First-principles data

MACE-MPA-0+D3(BJ) (machine-learned potential) gives Y2ScAlN4 [Pmmm] a mean atomic volume of 12.4 Å³/atom.

DFT-PBEsol predicts that Al2AsBi [C222] has a bulk modulus K of 56 GPa.

revTPSS predicts that Al2PAs [R-3m] has a mean atomic volume of 17.0 Å³/atom.

DFT (LDA) predicts that 4H-tin disulfide has a mean atomic volume of 21.5 Å³/atom.